Calculated properties

1. HNMe2 adsorbed on bare GaSb(110), coverage 0.63 per nm², intact: r2SCAN+rVV10 shortest adsorbate–surface N–Ga distance 2.15 Å, largest change in C–N bond distance upon adsorption 0.023 Å, largest change in N–H bond distance upon adsorption 0.011 Å, largest change in C–H bond distance upon adsorption -0.010 Å
2. ZnF on the (111) surface of platinum: RPBE//rev-vdW-DF2 (remark: the same calculation in rev-vdW-DF2 missed its lab check) formation energy relative to Zn(s), HF(g) and H₂(g) -1.14 eV
3. (2×1) reconstruction of clean Si(001), band of the antisymmetric Ge-H stretch of GeH2 bonded to two Ge (mixed with the Ge-H stretch of GeH2 bonded to Ge; one mode per cell) at the reacting site after the step Ge2H6(g) → Ge2H5* + H* (at the two atoms of one dimer (bare Ge and bare Ge)), 2.4 nm² per periodic cell: DFT (PBEsol) (remark: the product may have lower forms) harmonic wavenumber 2059 cm⁻¹
4. amorphous 1:2:1 indium-gallium-zinc oxide, O atom (bonded to 2 Ga and 1 Zn; 3.40 Å from the defect) at an O vacancy (charge +2; the missing O was bonded to 2 In and 1 Ga; nearest metals Ga at 2.4 Å, In at 2.4 Å, In at 2.4 Å, Zn at 3.0 Å and In at 3.6 Å): HSE06 on r2SCAN geometries (remark: such values missed their lab check; a learned potential made the glass) ¹⁷O NMR quadrupolar coupling parameter C_Q 4.68 MHz